{"formula": "CoSn2", "sg": "I4/mcm", "case": "Ta substituting for Co, 1 in 8", "xc": "MACE-MPA-0 (machine-learned potential)", "substitution energy E_sub [eV]": 0.6}